1. interstitial H at the coincidence interface of tetragonal MoSi2(110) with β-Si3N4(0001), one solute atom per 0.53 nm², matched at 3:1 surface cells, rotated by 29.9°, Si3N4 strained by 3.1% and 2.8%: RPBE (remark: the same calculation in r2SCAN missed its lab check; an idealized interface, with no sites tried inside the Si3N4; the fracture surfaces are metastable) Rice-Wang change in the work of separation per solute atom (negative if embrittling) (solute on the MoSi2 fracture surface) 0.44 eV
2. Ni at the Σ13 (31-40)[0001] symmetric tilt grain boundary in hcp Ru, one solute atom per 0.83 nm²: RPBE (remark: only its sign in r2SCAN was checked against measurements; the host has moments that may be an artifact) Rice-Wang change in the work of separation per solute atom (negative if embrittling) (solute at its most stable site on either fracture surface) -0.34 eV
3. Mo solute atom at the Σ3 (111) symmetric tilt grain boundary about [11̄0] in fcc Rh, one solute atom per 0.75 nm²: DFT-r2SCAN (remark: only its sign was checked against measurements; the host has moments that may be an artifact) Rice-Wang change in the work of separation per solute atom (negative if embrittling) (solute at its most stable site on either fracture surface) -0.27 eV, change in the work of separation per area (solute at its most stable site on either fracture surface) -0.06 J/m²
4. Si on the Ir site at the coincidence interface between IrAl(110) and O-terminated α-quartz SiO₂(0001), one solute atom per 1.27 nm², matched at 10:6 surface cells, rotated by 0°, SiO2 strained by 1.4% and -0.6%: RPBE (remark: the same calculation in r2SCAN missed its lab check; an idealized interface, with no sites tried inside the SiO2; the partner has distorted; a lower, rearranged form isn't counted; the conductor would break within itself first; the fracture surfaces are metastable; the bare oxygen-rich face may have a lower form) Rice-Wang change in the work of separation per solute atom (negative if embrittling) (solute on the IrAl fracture surface) 1.08 eV